Calculated properties

At the LC-ωPBE-D3(BJ)/SMD//B3LYP-D4 level, the aqueous cleavage of the Si-C bond of Si(OSiH3)(OH)2-CH3 (a cluster model of a low-k organosilicate) by HF (3 further explicit waters, etchant at 1 mol/L, associative path) (remark: this method missed its lab check) shows a G(reactant complex) − G(separated reactants) at 25 °C of 18.9 kJ/mol, a G_rel of the 1st TS (Si–F formation with 4-fold H transfer, 25 °C, separated reactants as reference) of 113.2 kJ/mol, a G_rel of the intermediate (adduct, 25 °C, separated reactants as reference) of 47.6 kJ/mol, a G(TS2) − ΣG(isolated reactants) for Si–C breaking with 3 H transfers at 25 °C of 164.0 kJ/mol and a ΔG(separated reactants → product complex) at 25 °C of -89.4 kJ/mol.
At the r²SCAN+rVV10 level, 1,3-dimethylimidazol-2-ylidene adsorbed on bare molybdenum(110) (simulation cell cross-section 1.12 nm²) shows a nearest-neighbor distance from the molecule's C to surface Mo of 2.12 Å, a nearest-neighbor distance from the molecule's N to surface Mo of 2.11 Å, a largest adsorption-induced C–C bond stretch in the molecule of 8 % and an adsorbate net charge from Bader analysis of -1.12 e.
According to r²SCAN-D4//ωB97X-D3(BJ), gaseous Ru(O2CH)2⁺ (quartet, cation of: bis(formato)ruthenium) has an electronic energy difference E(doublet) − E(quartet) of 0.24 eV.
At the RPBE//rev-vdW-DF2 level, CH3C(O)O(ads) → CH2C(O)O(ads) + H(ads) on the Ni(111) surface shows a reaction barrier measured from the adsorbed reactant of 1.66 eV.
According to HISS, O interstitial in amorphous In-Ga-Zn-O (In:Ga:Zn = 1:2:1) (at a site where it rests at charge 0 as a peroxide ion, with O bonded to Ga at 1.91 Å, Zn at 1.94 Å, and O bonded to Ga at 1.87 Å) (remark: a learned potential made the glass; not checked against measurements, and a related check on crystals missed; a single hole may be bound too weakly; one site in one model) has a transition level ε(0/-) measured down from the CBM of 1.24 eV, a transition level ε(-/2-) measured down from the CBM of 1.83 eV, a transition level ε(0/-) measured from the VBM of 2.50 eV and a transition level ε(-/2-) measured from the VBM of 1.91 eV.
At the optB88-vdW//rev-vdW-DF2 level, the splitting of adsorbed Al(N(CH3)2)F2 into surface-bound Al(N(CH3)2)F and one fluorine adatom on the Al/Rh-terminated (110) face of RhAl (remark: this method puts whole depositions too far uphill) shows a ΔE_rxn (species adsorbed separately) of 0.67 eV.
According to r²SCAN-D4/SMD//B3LYP-D4, the aqueous cleavage of the In-O bond of In(OH)2(H2O)-OIn(OH)2(H2O) (a cluster model of In2O3) by oxalic acid (3 further explicit waters, etchant at 1 mol/L, a path on which the metal first binds the new group) (remark: this method missed its lab check; includes the metal's uptake of water; the metal may hold too few waters; forms with a further bridge, which can be much lower, were left out) has a G(reactant complex) − G(separated reactants) at 25 °C of -91.5 kJ/mol, a free energy of the In–O bond-forming transition state TS1 relative to the isolated reactants at 25 °C of -52.8 kJ/mol, a ΔG(INT1) at 25 °C relative to separated reactants (scissile bond intact, incoming non-water ligand coordinated to the metal) of -124.5 kJ/mol, a Gibbs energy of the In–O bond-forming transition state (TS2) at 25 °C measured from the reactants at infinite separation of -96.0 kJ/mol, a relative free energy of the bond-intact second intermediate bearing a new non-aqua ligand on the metal (25 °C, sum of isolated reactants set to zero) of -148.7 kJ/mol and a ΔG(separated reactants → product complex) at 25 °C of -106.2 kJ/mol.
According to ωB97M-V//ωB97X-D3(BJ), the gas-phase dissociation GaHEt⁺ → GaH⁺ + C2H5 (remark: not checked against measurements) has a 0 K dissociation energy of 3.37 eV.
At the r²SCAN ΔSCF level, an In atom (neighbours O at 2.06, 2.14, 2.19, 2.28, 2.30 and 2.42 Å; nearest metal Zn at 3.03 Å) in amorphous InGaZnO_x (In/Ga/Zn molar ratio 2/1/1) (defect-free quenched configuration #4) (remark: not checked against measurements; a learned potential made the glass) shows an In 3d BE shift vs. mean In BE of the defect-free film of 0.18 eV.
According to rev-vdW-DF2, TaCp(CO)4 adsorbed on Si-terminated TaSi2(10-12) (remark: this method missed its lab check on binding energies; the surface itself rearranges) has an adsorption free energy in the harmonic approximation at 200 °C and 10 Pa of 0.37 eV, an adsorption free energy in the harmonic approximation at 300 °C and 10 Pa of 0.69 eV and an adsorption free energy in the harmonic approximation at 400 °C and 10 Pa of 1.01 eV.
At the RPBE ΔSCF on r²SCAN+rVV10 geometries level, a Cl atom (bonded to Nb) of intact adsorbed NbCl5 on clean (110) surface of RuAl (areal coverage of 1.00 per square nanometer) (remark: its lab check passed, but had no case like this; at best metastable, as a reacted form is lower; a charge-transfer final state, so the main line may lie higher) shows an EB(Cl 2p3/2) (EF = 0, calibrated to one experimental line) of 197.36 eV.
At the rev-vdW-DF2 level, the band of the Si-H stretch of SiH bonded to Ge and two Si (one mode per cell) at the reacting site after the step Cl* + H* → HCl(g) (with one atom from each of two neighbouring top atoms that aren't dimerised (SiH-Cl and GeH-H); each site atom also has an outer H) on Si(001)-(2×1):H surface (termination intact outside the sites involved) (supercell cross-section 2.4 nm²) (remark: the product may have lower forms) shows a harmonic wavenumber of 2083 cm-1.
At the PBEsol + Boltzmann transport with electron-phonon scattering level, Rh2P (space group Fm-3m) (remark: the same calculation in r2SCAN missed its lab check on Hall coefficients for a constant mean free path) shows an ordinary low-field Hall coefficient RH at 295 K (negative for electrons) of 2.40 ×10⁻¹⁰ m³/C and a phonon-limited Hall mobility μH at 295 K of 63 cm² V⁻¹ s⁻¹.
At the r²SCAN+rVV10//rev-vdW-DF2 level, BF2 adsorbed on the Ir(111) surface (remark: the same calculation in rev-vdW-DF2 missed its lab check) shows a formation energy referenced to gas-phase HF, BH3 and H2 of -4.04 eV.
At the ωB97M-V//ωB97X-D3(BJ) level, gaseous SbOF (name: fluorooxoantimony) shows an O 2p contribution to the orbital from which the electron is removed in vertical ionisation of 83 %, a F 2p contribution to the orbital from which the electron is removed in vertical ionisation of 5 %, a Sb 5p contribution to the orbital from which the electron is removed in vertical ionisation of 5 %, a Sb 5s contribution to the orbital from which the electron is removed in vertical ionisation of 4 % and a r_rms (ionized orbital, vertical ionization) of 1.3 Å.
At the r²SCAN+rVV10 level, TiCl4 adsorbed on a full inhibitor layer of aniline (bound by aniline → C6H6N* + ½ H2; 4.5 per nm²), less one molecule per cell, on bare TiN(100) (1.78 nm² cell) (remark: not checked against measurements) shows a molecular adsorption energy, E(surface + molecule) − E(surface) − E(molecule) of -2.74 eV.